Simulation summary

formula	system	method	remark	result
Si(100)-(2×1) with the dangling bond of each dimer atom saturated by H	band of the bend of SiH bonded to three Si (8 modes per cell) at the reacting site before the step Si-H* + SiCl4 → Si-SiCl3* + HCl, computational cell 1.2 nm² in area	r²SCAN+rVV10	-	harmonic wavenumber (intensity-weighted mean) 616 cm-1; harmonic wavenumber with D in place of H 456 cm-1
β-Si3N4(0001) with surface densities of 6.0 nm⁻² for NH2 and 6.0 nm⁻² for NH	band of the rock of NH2 bonded to Si (one mode per cell) at the reacting site after the step N-H* + SiH3(NiPr2) → N-SiH3* + HNiPr2, computational cell 1.5 nm² in area	rev-vdW-DF2	such values missed their lab check in r2SCAN+rVV10; the product may have lower forms; less sure, as it couples to atoms that were held	harmonic wavenumber 840 cm-1
alpha-quartz SiO2	C_Si-N_O associate, charge 0, C1 symmetry, local vibrational mode: the 3rd highest of 4, in a phonon gap	RPBE at r²SCAN's lattice	its lab check passed, but had no case like this; may lie within the host's longitudinal optical band	harmonic wavenumber 859 cm-1